CH₃CH₂I(ads) → CH₃CHI(ads) + H(ads) on Ir(111) with 1.9 nm⁻² of preadsorbed hexafluoroacetylacetonate, 1.61 nm² cell, hfac: hexafluoroacetylacetonate by rev-vdW-DF2 -> C-H distance in the transition state (breaking bond) 1.33 Å, magnitude of the transition state's imaginary frequency (rigid slab) 375 cm-1, net Bader charge on the adsorbate in the transition state 0.42 e, zero-point correction to the forward barrier -0.11 eV
CH₃CH(CH₃)OH(ads) → CH₃CH(CH₂)OH(ads) + H(ads) on Rh(111) with 1.3 nm⁻² of preadsorbed hexafluoroacetylacetonate, 1.57 nm² cell, hfac: hexafluoroacetylacetonate by rev-vdW-DF2 -> C-H distance in the transition state (breaking bond) 1.54 Å, magnitude of the transition state's imaginary frequency (rigid slab) 911 cm-1, net Bader charge on the adsorbate in the transition state 0.15 e, zero-point correction to the forward barrier -0.15 eV
the reaction Ru(C6H6)(chd)* → Ru(cyclo[CCHCHCHCHCH])(chd)* + H* on Ru(0001) precovered with 7.5 CO per nm², 1.59 nm² cell, chd: 1,3-cyclohexadiene by rev-vdW-DF2 -> C-H distance in the transition state (breaking bond) 1.60 Å, magnitude of the transition state's imaginary frequency (rigid slab) 734 cm-1, net Bader charge on the adsorbate in the transition state 0.20 e, zero-point correction to the forward barrier -0.17 eV